Computed values

trigonal Hf$_{6}$VSb$_{2}$ (P31m) by HSE06 -> DOS near E$_{F}$ (about ±0.4 eV) 0.576 states/eV per atom
tetragonal Zr$_{2}$RhPt$_{3}$Si$_{4}$ (P$\bar{4}$m2) by mBEEF -> DOS near E$_{F}$ (about ±0.4 eV) 0.229 states/eV per atom
rhombohedral Ti$_{4}$Zr$_{2}$C$_{5}$ (R$\bar{3}$m), neutral C vacancy defect (VC) (5-fold site), 33-atom supercell by HSE06 -> DOS near E$_{F}$ (about ±0.4 eV) 0.436 states/eV per atom
Sr2AuGa4Ge3 (P-4m2), neutral Xe interstitial, 40-atom cell by HSE06 -> DOS near E$_{F}$ (about ±0.4 eV) 0.241 states/eV per atom
tetragonal Mn$_{3}$Fe$_{2}$Pd$_{2}$Ni$_{3}$ (P4mm), substitutional Zn on the Mn site (ZnMn) (site 2 of 3), 16.7% Zn-doped by BEEF-vdW -> DOS near E$_{F}$ (about ±0.4 eV) 0.716 states/eV per atom, spin polarisation of the electronic states near the Fermi level -42.31 %, total spin magnetic moment of the cell 34.24 Bohr magnetons, highest spin moment of any atom 3.583 Bohr magnetons
orthorhombic Ti$_{3}$TaGe$_{2}$Si$_{6}$ (C222) by HSE06 -> DOS near E$_{F}$ (about ±0.4 eV) 0.211 states/eV per atom
cubic ScTiMn$_{4}$ (F$\bar{4}$3m), neutral Sc antisite on the Ti site (ScTi), 24-atom supercell by AM05 -> DOS near E$_{F}$ (about ±0.4 eV) 1.280 states/eV per atom, spin polarisation of the electronic states near the Fermi level 21.74 %, total spin magnetic moment of the cell 6.523 Bohr magnetons, highest spin moment of any atom 0.497 Bohr magnetons
orthorhombic Sc$_{2}$Zn$_{3}$Si (Fmmm) by vdW-DF-C09 -> DOS near E$_{F}$ (about ±0.4 eV) 0.542 states/eV per atom
rhombohedral IrCo$_{2}$Ag (R$\bar{3}$m), substitutional Ni on the Co site (NiCo) (next to 9 Co and 3 Ir), 25% Ni-doped by PBEsol -> DOS near E$_{F}$ (about ±0.4 eV) 1.062 states/eV per atom, spin polarisation of the electronic states near the Fermi level -42.65 %, total spin magnetic moment of the cell 5.454 Bohr magnetons, highest spin moment of any atom 1.736 Bohr magnetons
tetragonal BaAu$_{3}$Ge (P4/nmm) by AM05 -> DOS near E$_{F}$ (about ±0.4 eV) 0.382 states/eV per atom
trigonal Mg$_{3}$Y$_{3}$Cu$_{2}$Ga (P31m), neutral Ga antisite on the Mg site (GaMg), 27-atom supercell by LDA -> DOS near E$_{F}$ (about ±0.4 eV) 0.705 states/eV per atom
hexagonal ScHfPd$_{4}$Ga$_{2}$ (P$\bar{6}$m2) by HSE06 -> DOS near E$_{F}$ (about ±0.4 eV) 0.446 states/eV per atom
tetragonal TaMoN (P4/nmm), substitutional Co on the Ta site (CoTa), substituted fraction x = 1/8 by PBEsol -> DOS near E$_{F}$ (about ±0.4 eV) 0.391 states/eV per atom, spin polarisation of the electronic states near the Fermi level -12.97 %, total spin magnetic moment of the cell 2.952 Bohr magnetons, highest spin moment of any atom 2.075 Bohr magnetons
Ti2Co3NiSi2Ge2 (C2) by vdW-DF3-opt2 -> DOS near E$_{F}$ (about ±0.4 eV) 0.751 states/eV per atom
orthorhombic TiMo$_{3}$Se$_{6}$Te$_{2}$ (Imm2), substitutional As on the Se site (AsSe) (next to 3 Mo), substituted fraction x = 1/12 by r²SCAN+D3(BJ) -> DOS near E$_{F}$ (about ±0.4 eV) 0.540 states/eV per atom
tetragonal Rh$_{2}$NiInC (P4/mmm) by WC -> DOS near E$_{F}$ (about ±0.4 eV) 0.608 states/eV per atom
TiTa3Nb2Ge3 (R3) by HSE06 -> DOS near E$_{F}$ (about ±0.4 eV) 0.386 states/eV per atom
La2Ni2Au (Cmmm), Ba substituting for La, 8.33% Ba by WC -> DOS near E$_{F}$ (about ±0.4 eV) 0.778 states/eV per atom
rhombohedral LaRuPd$_{2}$Al$_{4}$ (R$\bar{3}$m) by HSE12s -> DOS near E$_{F}$ (about ±0.4 eV) 0.336 states/eV per atom
tetragonal Ni$_{2}$HfGe$_{2}$ (P4/nmm) by PBEsol -> DOS near E$_{F}$ (about ±0.4 eV) 0.468 states/eV per atom
Ag2In (P-62m), Cd substituting for In (site 1 of 2), 1 in 9 by HSE06 (remark: doubtful: the k-mesh, or the interpolation on it, may be too coarse) -> DOS near E$_{F}$ (about ±0.4 eV) 0.223 states/eV per atom
tetragonal Sr$_{2}$Rh$_{4}$NiSb$_{3}$ (P$\bar{4}$m2), neutral Sr antisite on the Rh site (SrRh) (site 3 of 3), 30-atom supercell by PBEsol -> DOS near E$_{F}$ (about ±0.4 eV) 0.720 states/eV per atom, highest spin moment of any atom 0.000 Bohr magnetons
cubic PdZn$_{7}$ (Fm$\bar{3}$m), substitutional Li on the Pd site (LiPd), substituted fraction x = 1/4 by r²SCAN -> DOS near E$_{F}$ (about ±0.4 eV) 0.271 states/eV per atom
trigonal ordered Sr$_{0.5}$Ca$_{0.5}$ZnSi (P$\bar{3}$m1) by PBEsol -> DOS near E$_{F}$ (about ±0.4 eV) 0.285 states/eV per atom
Sn2Ge3 (C2/c), Bi substituting for Sn (next to 4 Ge), 1 in 12 by r²SCAN+rVV10 -> DOS near E$_{F}$ (about ±0.4 eV) 0.166 states/eV per atom
Hf2TiVO8 (Imm2) by PBEsol -> DOS near E$_{F}$ (about ±0.4 eV) 0.297 states/eV per atom, spin polarisation of the electronic states near the Fermi level 96.38 %, highest spin moment of any atom 0.911 Bohr magnetons
orthorhombic YRhPt (Imma), neutral Y antisite on the Pt site (YPt), 36-atom supercell by PBEsol (remark: doubtful: it relaxed to a cell whose proportions differ from the given one's by over 8%) -> DOS near E$_{F}$ (about ±0.4 eV) 0.718 states/eV per atom
tetragonal MgAg$_{5}$Zn$_{2}$ (I4/mcm), neutral Zn vacancy defect (VZn), 32-atom supercell by PBEsol -> DOS near E$_{F}$ (about ±0.4 eV) 0.275 states/eV per atom
PdNiGe (P4/nmm), Fe substituting for Ni, 12.5% Fe by r²SCAN+rVV10 -> DOS near E$_{F}$ (about ±0.4 eV) 0.338 states/eV per atom
tetragonal La$_{2}$IrAu$_{3}$Ga$_{4}$ (P$\bar{4}$m2) by r²SCAN+rVV10 -> DOS near E$_{F}$ (about ±0.4 eV) 0.504 states/eV per atom
Ga4PAsSb2 (R3m), neutral As-on-Ga antisite (next to 3 P and 1 Sb), 32-atom cell by PBEsol -> DOS near E$_{F}$ (about ±0.4 eV) 0.086 states/eV per atom
HfNiP (Pnma), Nb substituting for Hf, 1 in 8 by PBEsol -> DOS near E$_{F}$ (about ±0.4 eV) 0.492 states/eV per atom